Calculated properties

* solid Lu(hmds)(C10H9)2 (C10H9 has SMILES Cc1cc2cccc[c-]2c1), molecular crystal, space group P21/c, 4 formula units per primitive cell, hypothetical packing copied from the Gd analogue: rev-vdW-DF2 (remark: this method missed its lab check on differences between like compounds; this functional's sublimation energies depend on the pseudopotentials) static sublimation energy (no vibrations) 149.1 kJ/mol, sublimation enthalpy at 298 K (estimated as the static energy minus 2RT) 144.2 kJ/mol, energy to separate the crystal into unrelaxed molecules 154.3 kJ/mol, energy change of a free molecule on relaxing from its shape in the crystal -5.2 kJ/mol
* HfO2/SiO2 on (001) Si0.75Ge0.25 coherently strained to silicon, Si vacancy (charge 0; 1.7 Å into the Si0.75Ge0.25 from the Si0.75Ge0.25/SiO2 interface at the channel's upper face; nearest its centre are O at 1.2 Å, Si at 2.1 Å and Ge at 2.2 Å) in a stack: PBEsol on HSE06 geometries (remark: atoms' shifts narrowly missed their lab check; one small model of the interface; the alloy is an ordered stand-in; atoms move off their sites) initial-state O 1s binding-energy shift caused by the defect (one atom 1.2 Å from the defect's centre) 0.19 eV, initial-state Si 2p binding-energy shift caused by the defect (one atom 2.1 Å from the defect's centre) 0.63 eV, initial-state Ge 2p binding-energy shift caused by the defect (one atom 2.2 Å from the defect's centre) 0.12 eV, initial-state Si 2p binding-energy shift caused by the defect (one atom 2.2 Å from the defect's centre) 0.34 eV, initial-state Si 2p binding-energy shift caused by the defect (one atom 2.3 Å from the defect's centre) 0.49 eV, initial-state O 1s binding-energy shift caused by the defect (mean over 2 atoms 3.3 Å from the defect's centre) -0.04 eV
* Ni(EtCp)2/Si2Cl6/H2 thermal ALD of NiSi on Ni/Si-terminated NiSi(111), doses: 10 Pa for 2 s then 100 Pa for 10 s then 100 Pa for 10 s, with 5 s purges: a mean-field microkinetic model on r²SCAN+rVV10//rev-vdW-DF2 (worse than guessing on published processes) (remark: this model missed its lab check; growth from the precursor alone may be false; the model has no sink for the precursor's carbon, so any that stays limits growth; no growth of NiSi, with solid C favoured; that may be false, as this functional puts deposition too far uphill) net Ni growth per cycle (300 °C) 0.025 atoms/nm², net Si growth per cycle (300 °C) 0.00 atoms/nm², net Ni growth per cycle (400 °C) 0.13 atoms/nm², net Si growth per cycle (400 °C) 0.00 atoms/nm²
* β-gallium oxide, Li-S pair (Li_Ga–S_O), charge -1, spin 1/2, on the Ga site with 4 O at a mean 1.84 Å and the O site with 3 Ga at a mean 1.91 Å, about Cs symmetry, nucleus: Ga with 4 O at 1.83 to 1.87 Å, 3.29 Å from the atom with the most spin, mean of 2 alike: HSE (remark: this charge is never the stable one) quadrupole coupling eQVzz/h of ⁶⁹Ga 17.5 MHz, field-gradient asymmetry η 0.50, net spin on the atom (in its Voronoi cell) 0.002 electrons, net s spin on the atom (in its PAW sphere) -0.001 electrons, net p spin on the atom (in its PAW sphere) -0.001 electrons
* W(NtBu)2(NMe2)2 adsorbed on bare Pd(111), molecular adsorption, coverage 0.61 nm⁻²: r²SCAN+rVV10 net Bader charge on the adsorbate 0.29 e, work function change on adsorption -1.66 eV
* bare NiAl(110), ordered monolayer of the phosphonic acid C18H39O3P (R-PO(OH)2 → RPO3* + H2, R = octadecyl): BEEF-vdW on rev-vdW-DF2 geometries (remark: not checked against measurements; a small difference, which magnifies errors; at one density or more, the molecules pull a cation off the surface, and may etch it) reaction energy per added molecule (on going from 3.46 to 4.33 per nm², negative if favourable) -0.4 eV
* platinum dialuminide (Fm-3m, No. 225), vacancy-mediated migration of Zr, Al-site species + V_Al pair, chemical-potential range cut off by elemental precipitation or spontaneous vacancies, stability against other compounds not imposed: r²SCAN (remark: this method missed its lab check; diffusion in real samples may be far faster) activation energy of diffusion with equilibrium vacancies (Pt-rich) 1.83 eV, activation energy of diffusion with equilibrium vacancies (Al-rich) 3.28 eV
* Ge(001)-2x1:Cl, reaction GeH4(g) + Cl* → GeH3* + HCl(g) (exchange with a surface group; the two bonds swap partners) at a surface Ge atom, periodic surface cell, 2.56 nm²: RPBE//r²SCAN+rVV10 (remark: not checked against measurements) activation barrier (from the adsorbed state) 1.86 eV, transition-state energy (relative to the separated reactants) 2.06 eV, reverse barrier (from the adsorbed products) 1.27 eV, overall barrier (largest rise from any state to a later one, desorption included) 2.06 eV
* C (Fd-3m), Si on C's site next to a vacancy of C, charge -1, spin 1/2, about C2h symmetry, nucleus: C with 4 C at 1.52 to 1.56 Å, 1.52 Å from the atom with the most spin, mean of 4 alike: HSE principal ¹³C hyperfine value (smallest in size) -1.28 MHz, principal ¹³C hyperfine value (middle in size) -6.78 MHz, principal ¹³C hyperfine value (largest in size) -7.49 MHz, core-polarization part of the isotropic ¹³C hyperfine coupling -1.32 MHz
* ruthenium (P63/mmc, No. 194), (0001) cleavage with H occupying interstitial sites on the fracture plane, Γ_H = 5.26 nm⁻² (1 per 3 primitive 2D cells), cell charge q = 0, cut between atomic planes spaced by 2.13 Å, post-cleavage state with H on the geometry-optimized surface: r²SCAN Bader charge of H -0.27 e, shortest H-Ru distance 1.899 Å, height of H above the outermost host atom 1.06 Å
* one Al adatom on the Se-terminated face of free-standing Janus MoSSe monolayer (2H phase): r²SCAN+rVV10 (remark: depends on the cell's size; not checked against measurements) binding energy of the free neutral atom to the sheet (positive if bound) 1.25 eV
* wurtzite ZnO with Sc on 8.33% of the cation sites and compensating vacancies on 4.17% of the cation sites, stress-free, one quasi-random Zn42Sc4O48 cell, single domain: LDA (remark: not checked against measurements; functionals disagree widely) piezoelectric constant e33 1.92 C/m²